* adsorbed MoCl5 on an unsupported WSe2 monolayer, non-dissociative adsorption, θ = 0.66 nm⁻²: r²SCAN+rVV10 (remark: the gap nearly closes, so it's sensitive to the cell and method) net Bader charge on the adsorbate -0.25 e, vacuum level shift on adsorption 0.49 eV, magnitude of the adsorbate's Hirshfeld spin moment 1.22 μB
* α-aluminum oxide, Nb replacing Al (NbAl), +1 charge state, S = 1/2, symmetry close to C1: r²SCAN on HSE06 geometries net spin on all the Al atoms 0.02 electrons, net spin on all the Nb atoms 0.76 electrons, net spin on all the O atoms 0.22 electrons
* rutile SnO2 in P42/mnm, In on Sn's site next to In on Sn's site, charge 0, spin 1, about Cs symmetry, nucleus: Sn with 6 O at 2.01 to 2.16 Å, 5.13 Å from the atom with the most spin: HSE net spin on the atom (in its Voronoi cell) -0.006 electrons, net s spin on the atom (in its PAW sphere) -0.003 electrons, net p spin on the atom (in its PAW sphere) -0.007 electrons, net d spin on the atom (in its PAW sphere) -0.003 electrons, net f spin on the atom (in its PAW sphere) 0.001 electrons
* Ge on Si's site near the interface of SiO2 on Si0.75Ge0.25(110) strained to Si, 2.0 Å into the amorphous SiO2 from interface 1, at a site bonded to 4 O, Fermi level at the VBM of Si0.75Ge0.25, against Ge and Si: HISS (remark: one site in one model; not checked against measurements) formation energy (charge 0) 3.70 eV